Calculated properties

Formula  Symmetry  Method  Reflectivity (450 nm) [%]  Reflectivity (550 nm) [%]  Reflectivity (633 nm) [%]  Reflectivity (650 nm) [%]
Ag$_{2}$TeO$_{4}$  Pbam, No. 55  DFT-r2SCAN  15  15  17  17
W$_{2}$Ir$_{3}$B$_{5}$  Imm2, No. 44  DFT-r2SCAN  50  53  53  54
BiNbSe2  R-3m  DFT-r2SCAN  47  53  56  59
WRuRhIr  Pmmm  DFT-r2SCAN  66  67  69  69
kagome LuV$_{6}$Sn$_{6}$  -  DFT-r2SCAN  42  45  47  48
Sc$_{2}$Zn$_{2}$Al  Immm, No. 71  DFT-r2SCAN  43  54  58  59
Cs$_{3}$Tl$_{2}$Br$_{5}$Cl$_{2}$  I4/mmm, No. 139  r2SCAN+rVV10  9  11  8  7
Ta$_{6}$CN  P$\bar{3}$1c, No. 163  DFT-r2SCAN  54  53  53  53
Sr2Pd3ZnGa4  P-4m2  DFT-r2SCAN  62  71  67  69
SrPdAl3  Cmcm  DFT-r2SCAN  50  57  62  62
EuMn$_{2}$O$_{5}$  Pbam, No. 55  r2SCAN+U  24  24  23  23
HfGa2  I41/amd  DFT-r2SCAN  57  56  53  53
Ta$_{3}$AlC$_{2}$  P6$_{3}$/mmc, No. 194  DFT-r2SCAN  57  61  57  56
SrAuGa$_{4}$  Cmcm, No. 63  DFT-r2SCAN  67  71  70  70
EuAuIn2  Cmcm  DFT-r2SCAN  58  58  56  55
HgGeS  Pmmn, No. 59  r2SCAN+rVV10  56  53  51  50
CaLa$_{3}$N$_{4}$  Pm$\bar{3}$m, No. 221  DFT-r2SCAN  16  17  20  20
TiPd$_{14}$Sn  P4/mmm, No. 123  DFT-r2SCAN  64  67  68  69
La$_{2}$GeP  Cmcm, No. 63  r2SCAN+rVV10  37  37  37  37
TaIrCu  Imm2, No. 44  DFT-r2SCAN  52  48  51  52
Sc$_{3}$Ru$_{2}$Ir  P$\bar{3}$m1, No. 164  DFT-r2SCAN  39  44  40  39
Zr$_{3}$RhO  Cmcm, No. 63  DFT-r2SCAN  49  53  55  55
YNi$_{4}$In  F$\bar{4}$3m, No. 216  DFT-r2SCAN  45  49  57  61
Ca$_{3}$Cu$_{2}$Zn$_{2}$Si$_{4}$  Immm, No. 71  DFT-r2SCAN  43  35  42  43
BaSi  Pnma, No. 62  DFT-r2SCAN  45  37  37  38
Y8AsTe4Se3  R-3m  r2SCAN+rVV10  18  28  47  51
Ag$_{2}$Zn$_{8}$Al$_{3}$  P2/m, No. 10  DFT-r2SCAN  80  76  77  77
BaPd$_{2}$Sb$_{2}$  P2$_{1}$/m, No. 11  r2SCAN+rVV10  26  44  55  55
La3Ga4Al7  C2/m  DFT-r2SCAN  63  62  64  64
LaZn$_{2}$Sb$_{2}$  Cmcm, No. 63  DFT-r2SCAN  57  56  58  57
PtCuAg  I4mm, No. 107  DFT-r2SCAN  56  64  61  60
Ce  Cmcm  DFT-r2SCAN  66  69  69  69